| Compound | Symmetry | System | Theory | Result |
|---|---|---|---|---|
| Ag3SbO4 | P4122 | - | HSE06 | calculated electronic band gap 1.07 eV |
| Y5InTe4 | I4/m | - | r2SCAN+rVV10 | equilibrium crystal shape (ECS) elongation 1.03; degree of flatness of the equilibrium particle shape 1; Wulff-shape surface energy Σγ_hkl A_hkl/ΣA_hkl 0.68 J m-2; formation energy of a 5 nm nanoparticle -1.232 eV per atom; sphericity of the equilibrium crystal shape 0.84 |
| tetratin triphosphide (Sn4P3) | R-3m | (0001) slab | RPBE | H adsorption energy (RPBE) 0.31 eV; *OH adsorption energy ΔE from RPBE 0.24 eV; difference in adsorption energy (H minus OH) calculated with the RPBE functional 0.07 eV |
| Ba2Si5N8 | Pmn21 | - | r2SCAN | bulk modulus B0 174 GPa |